According to r2SCAN, Sc₅Ge₂Bi in I4/mcm, tetragonal has an electrons per atom (filled shells, Sc 3d) of 1.9, a band centre from the Fermi level (filled shells, Sc 3d) of -1.64 eV, an electrons per atom (filled shells, Ge 4s) of 1.4, a band centre from the Fermi level (filled shells, Ge 4s) of -8.77 eV, an electrons per atom (filled shells, Ge 4p) of 3.4 and a band centre from the Fermi level (filled shells, Ge 4p) of -2.57 eV.
According to r2SCAN+U, LiBaTiF₆ in C2/c, monoclinic has an electrons per atom (filled shells, Ba 5p) of 5.9, a band centre from the valence band top (filled shells, Ba 5p) of -12.79 eV, an electrons per atom (filled shells, Ti 3d) of 1.9, a band centre from the valence band top (filled shells, Ti 3d) of -3.70 eV, an electrons per atom (filled shells, F 2p) of 5.7 and a band centre from the valence band top (filled shells, F 2p) of -5.71 eV.
According to r2SCAN+rVV10, RbAg₃Br₄ in I4̄2m, tetragonal has an electrons per atom (filled shells, Rb 4p) of 6.0, a band centre from the valence band top (filled shells, Rb 4p) of -10.16 eV, an electrons per atom (filled shells, Ag 4d) of 9.9, a band centre from the valence band top (filled shells, Ag 4d) of -2.75 eV, an electrons per atom (filled shells, Br 4p) of 5.6 and a band centre from the valence band top (filled shells, Br 4p) of -2.77 eV.
According to r2SCAN, NbNiGa in F4̄3m, cubic has an electrons per atom (filled shells, Ga 4p) of 2.5 and a band centre from the valence band top (filled shells, Ga 4p) of -2.58 eV.
At the r2SCAN level, CrFeNi2 in I-4m2 shows an electrons per atom (filled shells, Cr 3d) of 5.1, a band centre from the Fermi level (filled shells, Cr 3d) of -2.49 eV, an electrons per atom (filled shells, Fe 3d) of 6.6, a band centre from the Fermi level (filled shells, Fe 3d) of -3.45 eV, an electrons per atom (filled shells, Ni 3d) of 8.8 and a band centre from the Fermi level (filled shells, Ni 3d) of -2.14 eV.
At the r2SCAN level, ScNiRhCu in Pmmm shows an electrons per atom (filled shells, Cu 3d) of 9.7 and a band centre from the Fermi level (filled shells, Cu 3d) of -2.84 eV.
According to r2SCAN, YMn9Fe3 in C2/m has an electrons per atom (filled shells, Y 4d) of 2.4, a band centre from the Fermi level (filled shells, Y 4d) of -2.17 eV, an electrons per atom (filled shells, Mn 3d) of 5.6, a band centre from the Fermi level (filled shells, Mn 3d) of -3.03 eV, an electrons per atom (filled shells, Fe 3d) of 6.9 and a band centre from the Fermi level (filled shells, Fe 3d) of -2.22 eV.
At the r2SCAN level, Sr₂Cu₆Al₃ in R3̄c, rhombohedral shows an electrons per atom (filled shells, Cu 3d) of 9.8, a band centre from the Fermi level (filled shells, Cu 3d) of -3.10 eV, an electrons per atom (filled shells, Al 3p) of 2.9 and a band centre from the Fermi level (filled shells, Al 3p) of -2.90 eV.
According to r2SCAN+U, MgInVO₄ in P4₁22, tetragonal has an electrons per atom (filled shells, O 2p) of 5.1 and a band centre from the valence band top (filled shells, O 2p) of -3.94 eV.
According to r2SCAN, Cr₂Ni₅Rh₂ in C2/m, monoclinic has an electrons per atom (filled shells, Cr 3d) of 5.0, a band centre from the Fermi level (filled shells, Cr 3d) of -2.34 eV, an electrons per atom (filled shells, Ni 3d) of 8.8, a band centre from the Fermi level (filled shells, Ni 3d) of -2.00 eV, an electrons per atom (filled shells, Rh 4d) of 8.3 and a band centre from the Fermi level (filled shells, Rh 4d) of -3.19 eV.
According to r2SCAN+rVV10, Rb₂BrF in P4/nmm, tetragonal has an electrons per atom (filled shells, Rb 4p) of 6.0, a band centre from the valence band top (filled shells, Rb 4p) of -8.31 eV, an electrons per atom (filled shells, Br 4p) of 5.8, a band centre from the valence band top (filled shells, Br 4p) of -0.21 eV, an electrons per atom (filled shells, F 2p) of 5.9 and a band centre from the valence band top (filled shells, F 2p) of -0.95 eV.
According to r2SCAN+rVV10, Rb2PtAs2 in Cmcm has an electrons per atom (filled shells, Rb 4p) of 6.0, a band centre from the valence band top (filled shells, Rb 4p) of -12.50 eV, an electrons per atom (filled shells, Pt 5d) of 9.0, a band centre from the valence band top (filled shells, Pt 5d) of -2.85 eV, an electrons per atom (filled shells, As 4s) of 1.7 and a band centre from the valence band top (filled shells, As 4s) of -10.96 eV.